DFT results

Q: What does r2SCAN give for the Ge_Si-Hᵢ associate in 4H-silicon carbide (k configuration on the Si sublattice, M(q = 0) = 1 μ_B, M(q = -1) = 0 μ_B) (remark: one charge is never the lowest (negative U); the pair isn't bound at some charges; from an extrapolated curve; such barriers missed their lab check, and real ones can be far lower)?
A: The height of the crossing point above the initial-state minimum in the configuration coordinate diagram, hole capture at q = -1 is 0.05 eV.

Q: What does r2SCAN with semicore states give for an O atom (bonded to 1 Ga and 3 Zn at 1.88 to 2.10 Å) in amorphous Ga-Zn mixed oxide with a molar Ga-to-Zn ratio of 1:2 (undefected host, quenched structure no. 7) (remark: such values missed their lab check; a learned potential made the glass)?
A: The nuclear quadrupole coupling constant C_Q of ¹⁷O is -2.33 MHz.

Q: What does HSE06 give for Zn on Ga's site next to a vacancy of O in β-Ga2O3 (C2/m) (charge 0, spin 1/2, on the O site with 3 Ga at a mean 1.91 Å and the Ga site with 6 O at a mean 2.00 Å, about C1 symmetry, nucleus: O with 3 Ga at 1.88 to 2.03 Å and 1 Zn at 2.16 Å, 4.27 Å from the atom with the most spin) (remark: this charge is never the stable one)?
A: The p-orbital spin population in the atom's PAW sphere is 0.008 electrons.

Q: What does DD-r2SCAN give for the V_O-V_O associate in ordered Hf₀.₅Zr₀.₅O₂ (Pc, No. 7) (first O site with 2 Hf and 1 Zr neighbours (average 2.11 Å), second O site with 2 Hf and 2 Zr neighbours (average 2.19 Å), total moment 0 μB in the +2 charge state and 1 μB in the +1 state) (remark: a lower electronic state was found; the host also self-traps holes; such values missed their lab check)?
A: The free-to-bound emission linewidth at 0 K (hole capture in charge state +1) is 0.49 eV.

Task: estimate the r2SCAN+rVV10 result for the etch step (*Ge)SiHCl2 → *GeH + SiCl2(g) (SiCl2 leaving) on Ge(111), with one H on each top Ge atom (1.25 nm² cell).
Answer: Ge-H distance at the transition state (a bond that the reaction forms) 1.88 Å, silicon–hydrogen separation in the transition state for the bond that breaks 1.66 Å, silicon–germanium separation in the transition state for the bond that breaks 2.47 Å and lower bound for the imaginary wavenumber at the transition state 309 cm^-1

Q: What does DD-PBE0 on HSE06 geometries give for the F_O-V_O associate in hafnon (hafnium silicate) (charge -2, spin 1/2, about Cs symmetry, nucleus: Hf with 6 O at 2.09 to 2.33 Å and 1 F at 2.23 Å, 3.4 Å from the atom with the most spin)?
A: The Voronoi spin population of the atom is 0.022 electrons.

Task: estimate the HSE06 result for interstitial Ar in Si2N2O (Cmc21) (in the lowest form on its migration path) (remark: not checked against measurements).
Answer: P_min (q = 0), lowest principal value of the elastic dipole tensor P_ij (P > 0 for expansion) 9.6 eV, middle principal value of the elastic dipole tensor P_ij at q = 0 (positive = expands the crystal) 11.6 eV and highest principal component of the elastic dipole tensor, P_max (charge state 0, positive for expansion of the host) 14.4 eV

Q: What does HSE06 give for the Mg_Ga-Zn_Ga associate in gallium phosphide (GaP) (charge -1, spin 1/2, about Cs symmetry, nucleus: Mg with 4 P at 2.45 to 2.52 Å, part of the defect, 2.52 Å from the atom with the most spin) (remark: probably depends on the cell's size; the isotropic part lacks core polarization)?
A: The ²⁵Mg A-tensor eigenvalue closest to zero is -0.53 MHz, the intermediate-magnitude principal value of the ²⁵Mg hyperfine tensor is 3.48 MHz and the largest-magnitude ²⁵Mg A-tensor eigenvalue is 3.50 MHz.